{"compound": "P-4m2 Si3Ge with 3.8×10²⁰ Al atoms/cm³ occupying 1.04% of the Si positions", "system": "ordered alloy, periodic array of neutral dopants, site beside 2 Si and 2 Ge, at the undoped r2SCAN lattice, site symmetry mm2, no spin-orbit coupling", "method": "TASK on r2SCAN geometries", "remark": "not checked against measurements; another form is close in energy, and other methods may prefer it", "shift of the valence band edge on doping (aligned at the host's cores) [eV]": 0.074, "spectral weight kept by the valence band edge [%]": 95, "share of the valence band edge on Al [%]": 1.6, "shift of the conduction band edge on doping (aligned at the host's cores) [eV]": 0.027, "spectral weight kept by the conduction band edge [%]": 99, "share of the conduction band edge on Al [%]": 0.4}
{"compound": "GaAs:C (F-43m, N_C = 6.9×10²⁰ cm⁻³, 3.12% of As sites)", "system": "periodic dopants in charge state q = 0, undoped lattice parameters from r2SCAN, w/o SOC", "method": "HSE06 on r2SCAN geometries", "remark": "not checked against measurements", "shift of the valence band edge on doping (aligned at the host's cores) [eV]": 0.052, "spectral weight kept by the valence band edge [%]": 98, "share of the valence band edge on C [%]": 1.6, "shift of the conduction band edge on doping (aligned at the host's cores) [eV]": -0.131, "spectral weight kept by the conduction band edge [%]": 87, "share of the conduction band edge on C [%]": 3.3}
{"compound": "heavily boron-doped 3C-SiC (F-43m) with 0.926% silicon-site substitution (4.5×10²⁰ cm⁻³)", "system": "periodic dopants in charge state q = 0, undoped lattice parameters from r2SCAN, w/o SOC", "method": "TASK on r2SCAN geometries", "remark": "not checked against measurements", "shift of the valence band edge on doping (aligned at the host's cores) [eV]": 0.074, "spectral weight kept by the valence band edge [%]": 93, "share of the valence band edge on B [%]": 0.9, "shift of the conduction band edge on doping (aligned at the host's cores) [eV]": 0.039, "spectral weight kept by the conduction band edge [%]": 100, "share of the conduction band edge on B [%]": 0.1}
{"compound": "heavily Sb-doped 4H-SiC (P6_3mc) with 2.08% substitution on the Si sublattice (1.0×10²¹ cm⁻³)", "system": "neutral dopants periodically arranged on hexagonal sites (4 C neighbors, symmetry 3m), undoped lattice constants from r2SCAN, SOC omitted", "method": "LAK on r2SCAN geometries", "remark": "not checked against measurements; another form is close in energy, and other methods may prefer it", "shift of the valence band edge on doping (aligned at the host's cores) [eV]": -0.040, "spectral weight kept by the valence band edge [%]": 99, "share of the valence band edge on Sb [%]": 0.8, "shift of the conduction band edge on doping (aligned at the host's cores) [eV]": -0.087, "spectral weight kept by the conduction band edge [%]": 99, "share of the conduction band edge on Sb [%]": 7.8}
{"compound": "SiGe:P (F-43m, N_P = 3.7×10²⁰ cm⁻³, 1.56% of Si sites)", "system": "non-SOC calculation, ordered alloy host at its undoped r2SCAN lattice constants, periodic neutral impurity array", "method": "HSE06 on r2SCAN geometries", "remark": "not checked against measurements", "shift of the valence band edge on doping (aligned at the host's cores) [eV]": -0.026, "spectral weight kept by the valence band edge [%]": 99, "share of the valence band edge on P [%]": 0.6, "shift of the conduction band edge on doping (aligned at the host's cores) [eV]": -0.045, "spectral weight kept by the conduction band edge [%]": 97, "share of the conduction band edge on P [%]": 3.1}
{"compound": "GaN (P63mc) with O on 6.25% of the N sites (2.7×10²¹ cm⁻³)", "system": "periodic array of neutral dopants, at the undoped r2SCAN lattice, no spin-orbit coupling", "method": "HSE06 on r2SCAN geometries", "remark": "not checked against measurements", "shift of the valence band edge on doping (aligned at the host's cores) [eV]": -0.106, "spectral weight kept by the valence band edge [%]": 91, "share of the valence band edge on O [%]": 0.7, "shift of the conduction band edge on doping (aligned at the host's cores) [eV]": -0.661, "spectral weight kept by the conduction band edge [%]": 88, "share of the conduction band edge on O [%]": 6.6}
{"compound": "GaAs:Si (F-43m, N_Si = 8.1×10²⁰ cm⁻³, 3.7% of Ga sites)", "system": "periodic dopants in charge state q = 0, undoped lattice parameters from r2SCAN, w/o SOC", "method": "HSE06 on r2SCAN geometries", "remark": "not checked against measurements", "shift of the valence band edge on doping (aligned at the host's cores) [eV]": -0.065, "spectral weight kept by the valence band edge [%]": 98, "share of the valence band edge on Si [%]": 0.4, "shift of the conduction band edge on doping (aligned at the host's cores) [eV]": -0.223, "spectral weight kept by the conduction band edge [%]": 79, "share of the conduction band edge on Si [%]": 7.8}
{"compound": "SnO2 (tetragonal, P42/mnm) with 2.08% F occupancy of the O site (1.1×10²¹ cm⁻³)", "system": "periodic dopants in charge state q = 0, undoped lattice parameters from r2SCAN, w/o SOC", "method": "r²SCAN", "remark": "not checked against measurements", "shift of the valence band edge on doping (aligned at the host's cores) [eV]": -0.046, "spectral weight kept by the valence band edge [%]": 97, "share of the valence band edge on F [%]": 0.1, "shift of the conduction band edge on doping (aligned at the host's cores) [eV]": -0.103, "spectral weight kept by the conduction band edge [%]": 99, "share of the conduction band edge on F [%]": 0.4}
{"compound": "crystalline InGaZnO4 (R3m) at a substitutional Zr doping level of 1.4×10²¹/cm³ (Zn-site fraction 11.1%)", "system": "host crystal with unmixed Ga and Zn layers at its undoped r2SCAN lattice constants, regularly spaced neutral dopants, without spin-orbit effects", "method": "r²SCAN", "remark": "not checked against measurements", "shift of the valence band edge on doping (aligned at the host's cores) [eV]": -0.202, "spectral weight kept by the valence band edge [%]": 67, "share of the valence band edge on Zr [%]": 0.3, "shift of the conduction band edge on doping (aligned at the host's cores) [eV]": -0.053, "spectral weight kept by the conduction band edge [%]": 98, "share of the conduction band edge on Zr [%]": 0.7}
{"compound": "3C polytype of SiC (F-43m) with phosphorus substituting for 3.12% of the silicon at a dopant density of 1.5×10²¹ cm⁻³", "system": "periodic dopants in charge state q = 0, undoped lattice parameters from r2SCAN, w/o SOC", "method": "HSE06 on r2SCAN geometries", "remark": "not checked against measurements", "shift of the valence band edge on doping (aligned at the host's cores) [eV]": -0.052, "spectral weight kept by the valence band edge [%]": 99, "share of the valence band edge on P [%]": 0.8, "shift of the conduction band edge on doping (aligned at the host's cores) [eV]": -0.095, "spectral weight kept by the conduction band edge [%]": 99, "share of the conduction band edge on P [%]": 4.2}
{"compound": "heavily doped Si (Fd-3m) with N substituting for 0.781% of the host atoms (3.9×10²⁰ cm⁻³)", "system": "periodic impurity array (q = 0), undoped r2SCAN latt. params., site sym. 3m, w/o SOC", "method": "LAK on r2SCAN geometries", "remark": "not checked against measurements; another form is close in energy, and other methods may prefer it", "shift of the valence band edge on doping (aligned at the host's cores) [eV]": -0.006, "spectral weight kept by the valence band edge [%]": 92, "share of the valence band edge on N [%]": 0.9, "spin splitting of the valence band edge (minority minus majority) [eV]": -0.010, "shift of the conduction band edge on doping (aligned at the host's cores) [eV]": -0.043, "spectral weight kept by the conduction band edge [%]": 52}
{"compound": "SnO2 (tetragonal, P42/mnm) with 6.25% Ge occupancy of the Sn site (1.7×10²¹ cm⁻³)", "system": "periodic dopants in charge state q = 0, undoped lattice parameters from r2SCAN, w/o SOC", "method": "TASK on r2SCAN geometries", "remark": "not checked against measurements", "shift of the valence band edge on doping (aligned at the host's cores) [eV]": 0.088, "spectral weight kept by the valence band edge [%]": 97, "share of the valence band edge on Ge [%]": 0.0, "shift of the conduction band edge on doping (aligned at the host's cores) [eV]": -0.126, "spectral weight kept by the conduction band edge [%]": 99, "share of the conduction band edge on Ge [%]": 4.6}
{"compound": "4H-SiC (P63mc) with Al on 0.781% of the Si sites (3.8×10²⁰ cm⁻³)", "system": "periodic array of neutral dopants, site beside 4 C (hexagonal), at the undoped r2SCAN lattice, site symmetry 3m, no spin-orbit coupling", "method": "LAK on r2SCAN geometries", "remark": "not checked against measurements; another form is close in energy, and other methods may prefer it", "shift of the valence band edge on doping (aligned at the host's cores) [eV]": 0.061, "spectral weight kept by the valence band edge [%]": 82, "share of the valence band edge on Al [%]": 1.5, "shift of the conduction band edge on doping (aligned at the host's cores) [eV]": 0.017, "spectral weight kept by the conduction band edge [%]": 99, "share of the conduction band edge on Al [%]": 0.2}
{"compound": "bulk ZnO (P63mc) in which iodine occupies 6.25% of the oxygen positions (impurity density 2.6×10²¹ cm⁻³)", "system": "periodic dopants in charge state q = 0, undoped lattice parameters from r2SCAN, w/o SOC", "method": "r²SCAN", "remark": "not checked against measurements", "shift of the valence band edge on doping (aligned at the host's cores) [eV]": 0.111, "spectral weight kept by the valence band edge [%]": 65, "share of the valence band edge on I [%]": 16, "shift of the conduction band edge on doping (aligned at the host's cores) [eV]": -0.026, "spectral weight kept by the conduction band edge [%]": 85, "share of the conduction band edge on I [%]": 1.8}
{"compound": "heavily As-doped 4H-SiC (P6_3mc) with 2.78% substitution on the C sublattice (1.3×10²¹ cm⁻³)", "system": "neutral dopants periodically arranged on hexagonal sites (4 Si neighbors, symmetry 3m), undoped lattice constants from r2SCAN, SOC omitted", "method": "HSE06 on r2SCAN geometries", "remark": "not checked against measurements; another form is close in energy, and other methods may prefer it", "shift of the valence band edge on doping (aligned at the host's cores) [eV]": 0.114, "spectral weight kept by the valence band edge [%]": 82, "share of the valence band edge on As [%]": 11, "shift of the conduction band edge on doping (aligned at the host's cores) [eV]": -0.170, "spectral weight kept by the conduction band edge [%]": 97, "share of the conduction band edge on As [%]": 2.5}
{"compound": "beta-Ga2O3 (C2/m) containing 3.2×10²¹ boron atoms per cubic centimeter in place of 8.33% of its gallium atoms", "system": "periodic supercell, dopant charge state q = 0, site next to 4 O, undoped r2SCAN cell parameters, SOC not included", "method": "TASK on r2SCAN geometries", "remark": "not checked against measurements", "shift of the valence band edge on doping (aligned at the host's cores) [eV]": -0.017, "spectral weight kept by the valence band edge [%]": 59, "share of the valence band edge on B [%]": 0.0, "shift of the conduction band edge on doping (aligned at the host's cores) [eV]": 0.156, "spectral weight kept by the conduction band edge [%]": 93, "share of the conduction band edge on B [%]": 1.0}